Simulation summary

Compound  Space group  System  Functional  Result  experimental value
PbRbI₂Br  #123  -  DFT-PBEsol  average volume per atom 45.9 A^3/atom  -
WTaO₄  #187  -  DFT-PBEsol  N(E) within ~0.2 eV of E_F 0.501 states/eV per atom  -
InSc₂N₃  #164  +2% strain along the [0001] axis, no transverse cell relaxation  r2SCAN+D3(BJ)  average electronic part of the relative permittivity 8.464; long-wavelength refractive index n_∞ averaged over polarisation directions 2.909; signed birefringence (n_ε − n_ω) -0.014  -
Pt₈GeSi₇  #6  +2.4% equibiaxial strain in (001), other strain components zero  DFT-PBE  mean nearest-neighbour distance 2.449 angstrom; min. Si–1NN distance 2.422 angstrom; distance from Si to its farthest first-shell neighbor 3.009 angstrom  -
NiCo₄Rh  #8  +1% isotropic strain within the (001) plane  PET-OMat-S (machine-learned potential)  ΔE vs. the undeformed cell 2.064 meV/atom; mean in-plane stress (negative in compression) 2.773 GPa  -
ZrSnO4  Cmmm  -  DFT-PBE  average volume per atom 13.1 A^3/atom  -
red copper oxide  #224  uniaxially strained by +1.5% along [111]  mBJ  calculated electronic band gap 0.79 eV  unstrained Cu2O (Pn-3m): band gap 2.2 eV (direct)
Ga₂NI  #156  -  rVV10  N(E) within ~0.4 eV of E_F 0.305 states/eV per atom  -